Computed values

compound & space group & case & theory & volume [Å³/atom] \\
\hline
TaWTe$_8$ & P422, no. 89 & uniaxial strain ∥ [001]: -1.5% & PBE+D3(BJ) & 27.9 \\
ordered Sn$_{0.25}$Si$_{0.75}$ & P-4m2, no. 115 & under biaxial strain of -1% in the (110) plane & GFN1-xTB (tight binding) & 23.9 \\